{"formula": "InGaZnO4 (R3m) with Lu on 11.1% of the Ga sites (1.4×10²¹ cm⁻³)", "case": "crystal with Ga and Zn in separate layers, periodic array of neutral dopants, at the undoped r2SCAN lattice, no spin-orbit coupling", "xc": "LAK on r²SCAN geometries", "remark": "not checked against measurements", "theoretical host E_g without dopants [eV]": 1.981, "theoretical bandgap from the top of the filled bands to the bottom of the empty bands in the doped cell, on the sampled k-mesh [eV]": 2.081}